vacuum-separated ZrO$_2$ (101) slab containing 6 cation planes and constructed from the tetragonal structure (space group P42/nmc), indexed on a 3.6 × 3.6 × 5.2 Å cell, bare, doped with 2 Al for Zr and 1 O vacancy per 45 Å² cell, dopants in the outermost cation layer; PBEsol on r2SCAN+rVV10 geometries (remark: the same calculation in r2SCAN+rVV10 missed its lab check; the doped film is only metastable with the dopants in the middle); segregation energy relative to the film center (negative = favorable) -0.548 eV per Al
vacuum-separated HfO$_2$ (101) slab containing 6 cation planes and constructed from the tetragonal structure (space group P42/nmc), indexed on a 3.6 × 3.6 × 5.2 Å cell, 1×2 cell, bare, doped with 2 Al for Hf and 1 O vacancy per 89 Å² cell, dopants in the second cation layer; LDA on r2SCAN+rVV10 geometries (remark: the same calculation in r2SCAN+rVV10 missed its lab check; the doped film is only metastable; the doped film is only metastable with the dopants in the middle); segregation energy relative to the film center (negative = favorable) -0.438 eV per Al